Computed values

Task: estimate the PBEsol ΔSCF on r2SCAN+rVV10 geometries result for an I atom (in HfI3; bonded to Hf) of reacted HfI4 (split into HfI3 (on Co and Si) and I (on Co and Si)) on clean CoSi₂(111) with the surface stacking sequence Si/Co/Si (surface concentration Γ = 0.91 nm⁻²) (remark: not checked against measurements; other products may be lower).
Answer: ΔBE(I 3d5/2) vs. I bonded to Hf in HfI₄(g) (adsorbate-free surface work function Φ added) -2.11 eV